First-principles data

| Crystal | Space group | System | Theory | Remark | Result |
|---|---|---|---|---|---|
| CsScS2 | P63/mmc | -1.5% uniaxial strain along [1-100] | MACE-MPA-0+D3(BJ) (machine-learned potential) | - | elastic strain energy 1.306 meV atom⁻¹; σ (uniaxial, tension positive) -1.103 GPa |
| rhombohedral AuYO2 | R-3m | - | MACE-MPA-0 (machine-learned potential) | - | formation energy from the elements -2.4 eV/atom |
| cubic VAu3Te4 | P-43m | - | DFT (PBEsol) | doubtful | mean clamped-ion dielectric constant 13.32; direction-averaged n(0) 3.650 |
| cubic WPbO3 | Pm-3m | - | HSE06 hybrid DFT | - | formation energy from the elements -1.4 eV/atom |